Crystal	System	Theory	Remark	Number of cleaved back bonds in the supercell
Si(100)-(2×1) surface with every dimer terminated by one H per atom, loaded with 3.4 HCl/nm²	in-plane supercell area: 1.18 nm2	r²SCAN+rVV10	a rebuilt layer, which a real surface needn't reach	4
initially bare AlN(10-10), after adsorbing 4.3 HCl per nm²	0.93 nm² cell	r²SCAN+rVV10	-	0.0
initially clean monoclinic HfO2(-111) with 1.5 O per nm² each replaced by 2 Br	in-plane supercell area: 1.31 nm2	r²SCAN+rVV10	-	0.0
Al(111) surface carrying 3.6 adsorbed iodine atoms per nm², with no termination before adsorption	in-plane supercell area: 0.83 nm2	r²SCAN+rVV10	-	0.0
hydroxylated α-Al2O3(0001), with 15.3 bridging OH per nm², after adsorbing 0.7 HCl per nm²	1.37 nm² cell	r²SCAN+rVV10	-	0.0
Si0.5Ge0.5(100)-(2×1), with one Cl on each dimer atom, after adsorbing 3.3 O per nm²	1.23 nm² cell	r²SCAN+rVV10	a rebuilt layer, which a real surface needn't reach; one random arrangement of the alloy	4
Cu(111) surface carrying 1.5 adsorbed sulfur atoms per nm², with no termination before adsorption	in-plane supercell area: 0.66 nm2	r²SCAN+rVV10	-	0.0
rearranged amorphous SiO2 surface with free OH at an adsorbed HCl coverage of 5.5 nm⁻²	in-plane supercell area: 1.45 nm2	r²SCAN+rVV10	a rebuilt layer, which a real surface needn't reach; one patch of a glass that a learned potential made	11
initially bare rutile-phase TiO2(110) with O replaced by Cl (2 Cl per O) at an areal density of 7.8 O nm⁻²	in-plane supercell area: 1.15 nm2	r²SCAN+rVV10	a rebuilt layer, which a real surface needn't reach; sensitive to the slab's thickness	5